[transition-state theory on ωB97M-V//r²SCAN+rVV10] non-crystalline Al₂O₃ with 7.2 surface OH groups per square nanometer, reaction [C3H7O]* + Mo(CO)6 → [C3H7O]Mo(CO)5* + CO at a full inhibitor layer of isopropanol (bound by iPrOH + OH* → C3H7O* + H2O; 3.6 per nm²), less one molecule per cell,, 1.11 nm² cell, gas at 10 Pa (remark: not checked against measurements; one patch of a glass that a learned potential made; the slab has a lower form; with estimated vibrations): common logarithm of the net per-site reaction rate in s⁻¹ at 150 °C, competition from other reactions ignored = -7.4, common logarithm of the net per-site reaction rate in s⁻¹ at 250 °C, competition from other reactions ignored = -6.0, common logarithm of the net per-site reaction rate in s⁻¹ at 350 °C, competition from other reactions ignored = -5.1
[r2SCAN] diffusion of the Ti vacancy along the coincidence interface of C54 TiSi2(001) with bcc Ta(110), matched at 6:15 surface cells, rotated by 10.7°, Ta strained by 1.6% and 0.2%, with a the shortest axis and c the longest (remark: this method missed its lab check; an idealized interface; may depend on the cell's width): migration barrier along [110] = 2.42 eV, migration activation energy in-plane, at right angles to [110] = 2.42 eV, lowest-direction migration energy relative to bulk = -1.42 eV, migration barrier in the easiest direction minus the bulk's, plus the segregation energy = -3.80 eV
[r2SCAN] amorphous Ga₂O₃ (a-Ga₂O₃), Ga atom (bonded to 5 O; 3.24 Å from the defect) at interstitial H (charge -1; as H on metal; nearest metals Ga at 1.6 Å, Ga at 1.7 Å, Ga at 2.5 Å, Ga at 2.6 Å and Ga at 3.2 Å) (remark: not checked against measurements; a learned potential made the glass; usually not the lowest form at this charge; without the cell's charged background, about 0.2 eV higher per unit of positive charge; with the core hole its sign may differ): Ga 1s XPS binding energy shift (initial-state approximation) referenced to the mean of all Ga sites in the defect-free film = -0.17 eV, initial-state ΔBE(Ga 1s) vs. the same atom without the defect = -0.09 eV
[CCSD(T)//ωB97X-D3(BJ)] the gas-phase dissociation As(OMe)3 → As(OMe)2 + OCH3 (remark: not checked against measurements): bond dissociation energy D_0 = 3.43 eV
[rev-vdW-DF2] HfN(100) slab with Hf/N termination and a CN adsorbate layer, 1.03 nm² cell (remark: the surface itself rearranges): electron work function at a surface coverage of 7.8 nm⁻² = 6.04 eV, q_Bader per adsorbate (average, 7.8 nm⁻²) = -0.68 e
[r²SCAN+rVV10//rev-vdW-DF2] adsorbed RuF₃ on Ru(0001) (remark: the same calculation in rev-vdW-DF2 missed its lab check on binding energies; some starts fell apart, so it may be short-lived): Gibbs adsorption energy within the harmonic approximation at 200 °C and 10 Pa = -3.03 eV, Gibbs adsorption energy within the harmonic approximation at 300 °C and 10 Pa = -2.72 eV, Gibbs adsorption energy within the harmonic approximation at 400 °C and 10 Pa = -2.42 eV
[PBEsol + Landauer transport] O at the Σ5 (310)[001] symmetric tilt grain boundary in fcc Rh, interstitial, 4.38 solute atoms per nm² (remark: the same calculation in r2SCAN missed its lab check on pure metals' clean boundaries; the solute changed the boundary's structure; the functionals differ widely on the added resistance; may not be converged): solute contribution to the specific grain boundary resistance = 0.014 fΩ m², specific resistance (resistance × area) = 0.557 fΩ m², mean electron reflection probability = 56.7 %, G/A (Landauer) = 1.017 ×10¹⁵ S/m²
[TASK on r²SCAN geometries] Fd-3m Ge with [Sb_Ge] = 1.4×10²¹ cm⁻³ (3.12% of lattice sites), periodic array of neutral dopants, at the undoped r2SCAN lattice, no spin-orbit coupling, conduction band edge taken at L (remark: not checked against measurements): zone-folding-corrected Fermi velocity ratio vF(doped)/vF(undoped band) = 1, spectral weight of the unfolded band at the Fermi surface = 97 %, Sb band character at EF = 7.2 %, contribution of the replaced host atom to the band at the Fermi surface before doping = 3.1 %
[HSE06 on r²SCAN+rVV10 geometries] PtS₂(1L)/Ga₂S₃(1L) stack (polar Ga₂S₃, α-In₂Se₃ prototype), 1×1 on 1×1 cells, the polar layer strained to fit, the polar layer's dipole away from PtS2, which lies on its sixfold side (remark: not checked against measurements): valence band maximum of PtS₂ relative to that of the polar layer = 0.591 eV, PtS₂ VBM vs. vacuum below the polar layer = -5.090 eV, CBO (PtS₂ CBM minus polar-layer CBM) = 0.464 eV, PtS₂ CBM referenced to the vacuum level on the polar-layer side = -2.520 eV
[RPBE] CO adsorbed on bare Ta(110), coverage 0.81 per nm², intact (remark: the same calculation in r2SCAN+rVV10 missed its lab check): electronic adsorption energy ΔE_ads, exothermic negative = -2.33 eV
[rev-vdW-DF2] B–Cl bond cleavage in adsorbed BCl on Mo(111), leaving B* and Cl* (remark: this method missed its lab check; the saddle has no imaginary mode on a rigid slab; the saddle is mainly another motion than the bond's breaking): forward activation barrier from the adsorbed reactant = 0.02 eV
[r²SCAN+rVV10] α-cristobalite SiO₂(101) with a single-silanol density of 4.9 nm⁻², band of the bend of OH bonded to Si (the 3rd highest in wavenumber of 3 such; one mode per cell) at the reacting site after the step O-SiH2I* + H2O → O-SiH2(OH)* + HI (earlier: SiH2I2 binds at O-H and loses I as HI), 1.6 nm² cell (remark: not checked against measurements; the product may have lower forms): IR intensity per cell from the dynamic dipole normal to the surface = 20 km/mol
[rev-vdW-DF2] Al(CH3CH(CH2)CH3)2(N(CH3)2) adsorbed on Al-terminated Al3Ta(110): shortest adsorbate-surface Al-Al bond length = 2.63 Å, d(Al_ads–Ta_surf), shortest = 2.91 Å, d(C_ads–Al_surf), shortest = 2.24 Å, d(N_ads–Al_surf), shortest = 1.99 Å, maximum Al–C bond distance in the adsorbate = 2.30 Å, r_max(C–C), adsorbate-internal bonds = 1.54 Å
[ωB97M-V//r²SCAN+rVV10] Si(111), with one H on each top Si atom, etch step (*Si)SiHF2 → *SiF + SiHF(g) (SiHF leaving), 1.15 nm² cell (remark: r2SCAN+rVV10 missed its lab check on barriers; the products lie above the transition state; the saddle covers only part of the step; the saddle may be that of another motion): ΔE‡ = 2.24 eV, highest overall barrier between any state and a later state, with the desorption step counted = 2.62 eV
[RPBE on r²SCAN geometries] CoSi₂ [No. 225], [100](001) slip, between atomic planes 1.30 Å apart, under 2% tensile biaxial strain in the plane (remark: not checked against measurements): unstable SFE with out-of-plane relaxation only = 1620 mJ/m²
[HSE06-D3//r²SCAN+rVV10] atomic H adsorbed on Si0.5Ge0.5(100)-(2×1), with one Cl on each dimer atom, coverage 0.82 per nm² (remark: not checked against measurements; one random arrangement of the alloy; a bond of the surface opens): electronic adsorption energy ΔE_ads, exothermic negative = -1.44 eV, energy of adsorption from half an isolated H₂ molecule = 0.83 eV
[RPBE on rescaled rev-vdW-DF2 geometries] Co/Si-terminated CoSi(100) with one Co atom 0.1 Å below the surface replaced by Ge (remark: the same calculation in rev-vdW-DF2 missed its lab check on pure metals): E_seg (vs. equivalent site 4.3 Å deep, negative when this site is preferred) = -3.01 eV
[transition-state theory on rev-vdW-DF2//r²SCAN+rVV10] a-Si₃N₄ surface bearing 4.3 NH₂ groups and 4.3 NH groups per nm², reaction N-H* + Ru(acac)3 → N-Ru(acac)2* + Hacac (Ru(acac)3 = tris(acetylacetonato)ruthenium), 2.33 nm² cell, gas at 10 Pa (remark: this method missed its lab check on sticking probabilities; its edge-sharing tetrahedra may be unusually reactive; one patch of a glass that a learned potential made; the slab has a lower form): common logarithm of the net per-site reaction rate in s⁻¹ at 150 °C, competition from other reactions ignored = -11.9, common logarithm of the net per-site reaction rate in s⁻¹ at 250 °C, competition from other reactions ignored = -10.3, common logarithm of the net per-site reaction rate in s⁻¹ at 350 °C, competition from other reactions ignored = -9.3, common logarithm of the net per-site reaction rate in s⁻¹ at 450 °C, competition from other reactions ignored = -8.5
[ωB97M-V//ωB97X-D3(BJ)] gas-phase dissociation AlMe(SiMe3)⁺ → Al(SiMe3)⁺ + CH3 (remark: not checked against measurements): dissociation energy at 0 K = 3.09 eV
[HISS] near-interface C dangling bond with three Si back-bonds at SiO₂ on both polar faces of 4H-SiC, in model 2, 0.9 Å into the 4H-SiC from interface 2, the C face, (000-1), of 4H-SiC against SiO2 (remark: one site in one model; the same calculation in HSE06 failed its lab check): ε(0/-1) − E_VBM, 4H-SiC = 2.12 eV
[r2SCAN] AlN [No. 186], ordered alloy formed by replacing 1 out of every 4 Al atoms with Sc, wurtzite structure, neutral Al3ScN4 cell of symmetry P3m1, Sc fills whole (0001) planes, in shear on (10-10) along [-12-10], other stresses relaxed: τ_true at shear strain γ = 21% = 13.9 GPa, τ_true at shear strain γ = 22.8% = 13.6 GPa, τ_true at shear strain γ = 24.5% = 13.0 GPa
[harmonic transition-state theory on optB88-vdW//rev-vdW-DF2] *CHCCHCHC → *CCHCHC + *CH on the Si-terminated (101̄2) facet of NbSi₂ (remark: the same calculation in rev-vdW-DF2 missed its lab check on barriers; the saddle has no imaginary mode on a rigid slab; the barrier may be too low, as DFT didn't follow the whole path): log10 of the rate constant of the forward reaction in s⁻¹ at 200 °C = -1.5, log10 of the rate constant of the forward reaction in s⁻¹ at 300 °C = 1.1, log10 of the rate constant of the forward reaction in s⁻¹ at 400 °C = 2.8, log₁₀(k_−1/s⁻¹), reverse step, per site with θ = 1 for each reacting adsorbate, T = 300 °C = -2.4
[r2SCAN] InGaZnO₄ (R3m) with [Al_Zn] = 4.9×10²⁰ cm⁻³ (4% of all Zn sites), crystal with Ga and Zn in separate layers, periodic array of neutral dopants, at the undoped r2SCAN lattice, no spin-orbit coupling (remark: the same calculation in HSE06 missed its lab check): Moss–Burstein shift from rigid-band filling of the pure host to the same electron concentration = 0.794 eV, rigid-band electron optical effective mass of the undoped host at equal carrier density = 0.354 mₑ, unscreened plasma frequency ħω_p (rigid-band model of the undoped host, same electron density) = 1.38 eV
[scalar-relativistic r²SCAN] niobium–lutetium neutral-atom pair in isolation, lowest electronic state found, positive if the Lu end is positive: dipole moment μ at an interatomic distance of 0.8 Å = -1.10 D, dipole moment μ at an interatomic distance of 0.9 Å = 0.12 D, dipole moment μ at an interatomic distance of 1 Å = -0.27 D, dipole moment μ at an interatomic distance of 1.1 Å = -0.40 D, dipole moment μ at an interatomic distance of 1.2 Å = -0.32 D, dipole moment μ at an interatomic distance of 1.3 Å = -0.25 D